We ran r2SCAN+rVV10 on polar orthorhombic (Pca21) HfO2 with Ce on 3.12% of the cation sites (stress-free, one quasi-random Hf31CeO64 cell) and found that its volume per cation site is 33.35 Å³ and its mean polar displacement of the anions from their fluorite sites is 0.284 Å.

When P42/nmc tetragonal Hf0.5Zr0.5O2, Al on 12.5% of cation sites, compensating O vacancies on 3.12% of O sites (in-plane lattice fixed to the polar phase's (001) plane at -2% biaxial strain, most stable orientation of this phase, one Hf14Zr14Al4O62 special quasirandom structure) is calculated with r2SCAN+rVV10 (remark: the tetragonal cell is distorted, and is tetragonal only on average), the volume per cation site is 32.43 Å³ and the mean in-plane stress (positive if tensile) is -3.1 GPa.

When polar orthorhombic (Pca21) ZrO2 with Sr on 3.12% of the cation sites and compensating vacancies on 1.56% of the O sites ((111) growth plane, 0% biaxial strain, disorder represented by a single quasi-random Zr31SrO63 supercell) is calculated with r2SCAN+rVV10, the volume per cation site is 34.15 Å³, the mean polar displacement of the anions from their fluorite sites is 0.281 Å and the mean in-plane stress (positive if tensile) is 0.0 GPa.

When ZrO2:(Sc,V) in the polar Pca2₁ phase, on 9.38% and 9.38% of cation sites respectively (fully relaxed, single Zr26Sc3V3O64 SQS) is calculated with r2SCAN+rVV10, the volume per cation site is 33.68 Å³ and the mean polar displacement of the anions from their fluorite sites is 0.233 Å.